formula, space group, system, method, remark, result
Mg4Mn4Si3Ge, "I4mm, tetragonal", uniaxial strain ∥ [110]: +0.5%, HISS, not the ground state, net magnetic moment 1.44 μB per atom
chalcopyrite MgSiSb2, -, -, HSE06, -, formation energy -0.12 eV per atom
In7As2Sb5, "R3m, rhombohedral", -, GGA-PBEsol, -, lattice constant a 4.528 Å; lattice constant c 77.52 Å; density 5.654 g/cm³; mean distance to the nearest neighbour 2.740 Å; shortest distance from Sb to its first shell of neighbours 2.796 Å; longest distance from Sb to its first shell of neighbours 2.835 Å
intermetallic Ba2Au2Zn, "Immm, orthorhombic", -, GGA-PBEsol, -, lowest optical phonon at the zone centre (negative if imaginary) 48.88 cm⁻¹; electron-phonon coupling constant λ 0.391; electrons' mean free path at 300 K 6.109 nm